Task: estimate the HSE result for P on O's site in β-Ga2O3 (C2/m) (charge 0, spin 1/2, on the O site with 3 Ga at a mean 1.91 Å, about Cs symmetry, nucleus: Ga with 5 O at 1.95 to 2.18 Å and 1 P at 2.27 Å, 2.27 Å from the atom with the most spin, mean of 2 alike) (remark: this charge is never the stable one; the isotropic part lacks core polarization).
Answer: gallium-69 hyperfine parameter along the principal axis of weakest coupling 23.5 MHz, gallium-69 hyperfine parameter along the principal axis of second-strongest coupling 24.7 MHz and principal value of A(⁶⁹Ga) with the greatest magnitude 41.1 MHz

Task: estimate the HSE result for Cr on the Ga site in wurtzite gallium(III) nitride (charge +1, spin 1, about C3v symmetry, nucleus: Ga with 4 N at 1.94 to 1.99 Å, 3.2 Å from the atom with the most spin, mean of 3 alike) (remark: the isotropic part lacks core polarization).
Answer: gallium-69 hyperfine parameter along the principal axis of weakest coupling 19.8 MHz, gallium-69 hyperfine parameter along the principal axis of second-strongest coupling 19.8 MHz and principal value of A(⁶⁹Ga) with the greatest magnitude 24.3 MHz

Q: What does HSE give for the complex formed by a missing As atom and H in an interstitial position in zinc blende gallium(III) arsenide (charge +1, spin 1/2, about Cs symmetry, nucleus: Ga with 4 As at 2.45 to 2.47 Å, 4.09 Å from the atom with the most spin, mean of 2 alike) (remark: this charge is never the stable one; the isotropic part lacks core polarization)?
A: The gallium-69 hyperfine parameter along the principal axis of weakest coupling is 87.5 MHz, the gallium-69 hyperfine parameter along the principal axis of second-strongest coupling is 89.1 MHz and the principal value of A(⁶⁹Ga) with the greatest magnitude is 102 MHz.

Q: What does HSE give for a missing In atom in InGaZnO₄ (indium gallium zinc oxide) (P2/m) (Ga and Zn ordered in rows, charge -2, spin 1/2, on the In site with 6 O at a mean 2.19 Å, about Cs symmetry, nucleus: Ga with 5 O at 1.87 to 2.17 Å, 4.8 Å from the atom with the most spin, mean of 2 alike) (remark: the isotropic part lacks core polarization)?
A: The gallium-69 hyperfine parameter along the principal axis of weakest coupling is -2.53 MHz, the gallium-69 hyperfine parameter along the principal axis of second-strongest coupling is -3.12 MHz and the principal value of A(⁶⁹Ga) with the greatest magnitude is -3.17 MHz.